Simulation summary

We ran r²SCAN on HfZr5C3N3 (Cm) and found that its density of states within about 0.4 eV of the Fermi energy is 0.274 states/eV per atom. When Al4Zr3C6 (R-3m) is calculated with r²SCAN, the density of states within about 0.4 eV of the Fermi energy is 0.152 states/eV per atom. When V3WTi2C6 (C2/m) (constrained to the Nb3WTi2C6 lattice) is calculated with TASK, the density of states within about 0.4 eV of the Fermi energy is 0.466 states/eV per atom. When FeSn2 (C16 (CuAl2 type), I4/mcm) is measured, the ordered moment is 1.64 μB (for Fe, 5 K). When FeSn2 (Fddd) (spins alternating (001) planes) is calculated with r²SCAN, the density of states within about 0.4 eV of the Fermi energy is 0.527 states/eV per atom and the highest spin moment of any atom is 2.296 Bohr magnetons. We ran r²SCAN on Ni6Al5Pb (Cmmm) and found that its density of states within about 0.4 eV of the Fermi energy is 0.399 states/eV per atom. We ran r²SCAN on Rh6SnPb (Cm) and found that its density of states within about 0.4 eV of the Fermi energy is 1.062 states/eV per atom and its configurational energy (Cmmm ordering taken as zero) is -2.231 meV per atom. When Pt3PdTe8 (R-3m) (on the lattice of Pt3PdSe8) is calculated with r²SCAN+D3(BJ), the density of states within about 0.4 eV of the Fermi energy is 0.411 states/eV per atom. We ran SCAN on Mn3Se4 (P6_3/m) (FM spin arrangement) and found that its density of states within about 0.4 eV of the Fermi energy is 0.425 states/eV per atom, its spin polarisation in the vicinity of the Fermi level is 97.86 % and its highest spin moment of any atom is 4.195 Bohr magnetons. We ran DFT-LDA on Sb4Al3PAs6 (R3m) and found that its density of states within about 0.4 eV of the Fermi energy is 0.128 states/eV per atom. We ran r²SCAN+D3(BJ) on ZrW3S5Te3 (P3m1) and found that its density of states within about 0.4 eV of the Fermi energy is 0.277 states/eV per atom. When Pt3TiTeSe7 (Cm) ((001) biaxial strain, ε = -0.8%) is calculated with r²SCAN+D3(BJ), the density of states within about 0.4 eV of the Fermi energy is 0.203 states/eV per atom, the E(ε) − E(0) is 0.786 meV per atom and the average in-plane stress (tensile positive) is -0.598 GPa. We ran GGA-PBEsol on triclinic copper tungstate (uniaxial strain ∥ [001]: +1%) and found that its density of states within about 0.4 eV of the Fermi energy is 0.373 states/eV per atom, its E(ε) − E(0) is 0.142 meV per atom and its uniaxial stress (+ tensile, − compressive) is 0.755 GPa. We ran SOGGA on HfNb2AlC2 (P6_3/mmc) and found that its density of states within about 0.4 eV of the Fermi energy is 0.294 states/eV per atom. When Y2MnS4 (Cmc2_1) (nonmagnetic calculation) is calculated with GGA-PBEsol, the density of states within about 0.4 eV of the Fermi energy is 0.642 states/eV per atom. When VWS3Se (P3m1) is calculated with r²SCAN+D3(BJ), the density of states within about 0.4 eV of the Fermi energy is 0.186 states/eV per atom, the spin polarisation in the vicinity of the Fermi level is -43.88 % and the highest spin moment of any atom is 1.017 Bohr magnetons. We ran GGA-PBEsol on La2NiAlO6 (R-3) (↑↓↑↓ spin stacking of (0001) planes) and found that its density of states within about 0.4 eV of the Fermi energy is 0.242 states/eV per atom, its highest spin moment of any atom is 0.696 Bohr magnetons and its relative energy E_rel (FM-initialized state taken as zero) is 11.09 meV per Ni atom. We ran GGA-PBEsol on In2B5P3As4 (R3m) (pressurized to 3 GPa) and found that its density of states within about 0.4 eV of the Fermi energy is 0.209 states/eV per atom. When Sc2IrNi2Pt (P1) is calculated with HSE, the density of states within about 0.4 eV of the Fermi energy is 0.610 states/eV per atom. When Co2PdFe9 (P4/mmm) is calculated with r²SCAN, the density of states within about 0.4 eV of the Fermi energy is 0.488 states/eV per atom, the spin polarisation in the vicinity of the Fermi level is -48.00 % and the highest spin moment of any atom is 2.911 Bohr magnetons. When RhIn2 (Fm-3m) is calculated with r²SCAN+D3(BJ)-ATM, the density of states within about 0.4 eV of the Fermi energy is 0.473 states/eV per atom. When Zr3Hf2TiGe2P (Ama2) is calculated with r²SCAN, the density of states within about 0.4 eV of the Fermi energy is 0.398 states/eV per atom and the energy measured from that of the Amm2 ordering with an unlike-pair fraction of 67% is 3.591 meV per atom. We ran r²SCAN on ZrMnPt2 (Pmmm) (+1% biaxial strain in the (001) plane) (remark: not the ground state) and found that its density of states within about 0.4 eV of the Fermi energy is 0.731 states/eV per atom and its highest spin moment of any atom is 3.567 Bohr magnetons. We ran r²SCAN+SOC on In2SnGeGa2S6 (Amm2) and found that its density of states within about 0.4 eV of the Fermi energy is 0.334 states/eV per atom. When Ag4InGa (Cmcm) (-1.5% biaxial strain in the (100) plane) is calculated with HSE, the density of states within about 0.4 eV of the Fermi energy is 0.191 states/eV per atom, the E(ε) − E(0) is 4.415 meV per atom and the average in-plane stress (tensile positive) is -2.572 GPa.